First-principles data

| compound | symmetry | case | theory | remark | formation energy E<sub>f</sub> [eV] |
|---|---|---|---|---|---|
| triclinic Ti<sub>5</sub>Cu<sub>2</sub>Al<sub>3</sub> | P-1 | neutral Cu vacancy, 30-atom cell, from the pure elements | BEEF-vdW | doubtful: it includes the strain energy of another functional's geometry | 1.9 |
| FeSO4 | Pnma | neutral H interstitial, 48-atom cell, from the pure elements | DFT (PBEsol) | - | 1.0 |
| Hf3TiC2N2 | P4/mmm | neutral N-on-C antisite (next to 6 Hf), 32-atom cell, from the pure elements | WC | doubtful: it includes the strain energy of another functional's geometry | -2.2 |
| trigonal In<sub>7</sub>GaSe<sub>8</sub> | P3m1 | neutral antisite In on the Se sublattice (site 7 of 8), 48-atom cell, from the pure elements | r²SCAN+D3(BJ) | doubtful | 3.3 |
| Nb5Te | Cmmm | neutral Te vacancy, 24-atom cell, Nb-rich | optB86b-vdW | doubtful: it includes the strain energy of another functional's geometry | 3.0 |
| trigonal Y<sub>3</sub>GeTe<sub>2</sub> | P-3m1 | neutral H interstitial, 24-atom cell, from the pure elements | DFT-LDA | doubtful: it includes the strain energy of another functional's geometry | -0.3 |
| tetragonal WNi<sub>6</sub>Ga | P4/mmm | neutral Ga vacancy, 32-atom cell, from the pure elements | PET-MAD-S 1.6 (machine-learned potential) | - | 2.6 |
| monoclinic PbCdSn<sub>2</sub>Se<sub>4</sub> | Pm | neutral Sn self-interstitial, 32-atom cell, from the pure elements | MACE-MPA-0 (machine-learned potential) | doubtful: it includes the strain energy of another functional's geometry | 2.0 |
| orthorhombic LaInOSe<sub>2</sub> | Aem2 | neutral La vacancy, 30-atom cell, from the pure elements | DFT-LDA | doubtful: it includes the strain energy of another functional's geometry | 11.0 |
| orthorhombic NbW<sub>3</sub>S<sub>2</sub>Se<sub>6</sub> | Imm2 | neutral Se vacancy (site 1 of 3), 24-atom cell, from the pure elements | r²SCAN+D3(BJ) | - | 2.9 |
| tetragonal MgTiGa<sub>2</sub> | P4/mmm | neutral Ti vacancy, 32-atom cell, from the pure elements | HSE06 hybrid DFT | doubtful: it includes the strain energy of another functional's geometry | 1.3 |
| rhombohedral La<sub>2</sub>Rh<sub>3</sub>Au | R-3m | neutral Au vacancy, 24-atom cell, from the pure elements | MACE-MPA-0 (machine-learned potential) | - | 2.2 |
| rhombohedral Sc<sub>3</sub>Hf<sub>5</sub>N<sub>8</sub> | R-3m | neutral antisite Sc on the Hf sublattice (site 2 of 3), 32-atom cell, from the pure elements | DFT (PBEsol) | - | -0.6 |
| orthorhombic FeNi<sub>5</sub> | Amm2 | neutral antisite Fe on the Ni sublattice (site 3 of 5), 36-atom cell, Fe-rich | r2SCAN meta-GGA | - | -0.3 |
| rhombohedral Ga<sub>2</sub>Al<sub>3</sub>PAs<sub>4</sub> | R3m | neutral As vacancy (site 4 of 4), 70-atom cell, from the pure elements | WC | doubtful: it includes the strain energy of another functional's geometry | 3.7 |
| HfSnSSe<sub>3</sub> | - | neutral Se vacancy (site 3 of 3) in a sheet, 24-atom cell, from the pure elements | MS1 | doubtful: it includes the strain energy of another functional's geometry | 1.0 |
| Mg4RhNi | I422 | neutral O interstitial, 24-atom cell, from the pure elements | LAK | doubtful: it includes the strain energy of another functional's geometry | -4.0 |
| cubic WGa<sub>4</sub> | Im-3m | neutral W vacancy, 40-atom cell, W-rich | MS-B86bl | doubtful: it includes the strain energy of another functional's geometry | 3.9 |
| monoclinic MgCd<sub>5</sub>Te<sub>6</sub> | P2 | neutral antisite Mg on the Cd sublattice (site 1 of 3), 24-atom cell, from the pure elements | MS-PBEl | doubtful: it includes the strain energy of another functional's geometry | -1.0 |
| tetragonal Sr<sub>2</sub>Rh<sub>2</sub>GeSi | P4mm | neutral Sr vacancy (next to 4 Rh and 4 Si), 24-atom cell, from the pure elements | DFT (PBEsol) | - | 2.6 |
| hexagonal HfMoN<sub>2</sub> | P-6m2 | neutral antisite Mo on the N sublattice (next to 2 Hf and 3 Mo), 32-atom cell, from the pure elements | MACE-MPA-0 (machine-learned potential) | - | 3.5 |
| InBPAs | Pmm2 | neutral P-on-B antisite, 32-atom cell, from the pure elements | r2SCAN meta-GGA | - | 0.5 |
| orthorhombic Rb<sub>2</sub>AsP<sub>2</sub> | Fmmm | neutral Rb vacancy (8-fold site), 50-atom cell, from the pure elements | HSE06 hybrid DFT | doubtful: it includes the strain energy of another functional's geometry | 1.8 |
| cubic Sc<sub>5</sub>CuS<sub>8</sub> | F-43m | neutral Sc vacancy (4-fold site), 28-atom cell, from the pure elements | BEEF-vdW | doubtful: it includes the strain energy of another functional's geometry | 6.7 |
| InAl4As2Sb3 | Cm | neutral Sb-on-As antisite (site 2 of 2), 30-atom cell, from the pure elements | PBEsol+D3(BJ) | doubtful: it includes the strain energy of another functional's geometry | 0.5 |
| trigonal ZrSn<sub>4</sub>S<sub>4</sub>Se<sub>6</sub> | P3m1 | neutral antisite Zr on the Sn sublattice (site 3 of 4), 45-atom cell, from the pure elements | PET-OMat-S+D3(BJ) (machine-learned potential) | - | -2.3 |
| monoclinic ScIn<sub>2</sub>Hf<sub>4</sub>N<sub>7</sub> | C2/m | neutral N vacancy (next to 6 Hf), 28-atom cell, from the pure elements | MACE-MPA-0 (machine-learned potential) | - | 3.7 |
| Ti4Pt4Ge3Si | Cm | neutral Pt-on-Ge antisite (site 1 of 3), 36-atom cell, from the pure elements | N12 | doubtful: it includes the strain energy of another functional's geometry | 2.5 |
| trigonal Ta<sub>3</sub>WCo<sub>8</sub> | P3m1 | neutral Ta vacancy (next to 12 Co, 3 Ta and 1 W), 36-atom cell, from the pure elements | DFT (PBEsol) | - | 3.1 |
| tetragonal HgZnSe<sub>2</sub> | P-4m2 | neutral O interstitial, 32-atom cell, from the pure elements | MACE-MPA-0 (machine-learned potential) | - | -0.2 |
| tetragonal ScPd<sub>14</sub>Zn | P4/mmm | neutral B interstitial, 32-atom cell, from the pure elements | HSE06 hybrid DFT | doubtful: it includes the strain energy of another functional's geometry | -1.5 |
| Au2Bi3 | P63/mmc | neutral Bi vacancy (6-fold site), 30-atom cell, Au-rich | r²SCAN+SOC | doubtful: it includes the strain energy of another functional's geometry | 0.7 |